Simulation summary

Task: estimate the result of a mean-field microkinetic model on rev-vdW-DF2 (worse than guessing on published processes) for thermal ALD of CoSi2 on Co/Si-terminated CoSi2(110) from Co(EtCp)2, then SiH3CH3 (doses: 10 Pa for 2 s then 100 Pa for 10 s, with 5 s purges) (remark: this model missed its lab check; growth from the precursor alone may be false; the model has no sink for the precursor's carbon, so any that stays limits growth; no growth of CoSi2, with solid SiC favoured; that may be false, as this functional puts deposition too far uphill).
Answer: net Co growth per cycle (300 °C) 0.00 atoms/nm², net Si growth per cycle (300 °C) 0.00 atoms/nm², net Co growth per cycle (400 °C) 0.00 atoms/nm² and net Si growth per cycle (400 °C) 0.00 atoms/nm²

Task: estimate the result of a mean-field microkinetic model on optB88-vdW//rev-vdW-DF2 (worse than guessing on published processes) for Co thermal ALD on Co(0001) with CoCl2 as the precursor and Zn(C2H5)2 as the co-reactant (doses: 10 Pa for 2 s then 100 Pa for 10 s, with 5 s purges) (remark: this model missed its lab check; growth may be false or begin too cold, as the functionals may put it too far downhill; saturation is unsure, as dense layers rebuild the surface; self-limited growth, off the film's composition, with solid C favoured; the outcome rests on a by-product's vapour pressure, which is very unsure; the cycles swing, perhaps falsely, and their mean is taken).
Answer: net Co growth per cycle (100 °C) 0.42 atoms/nm²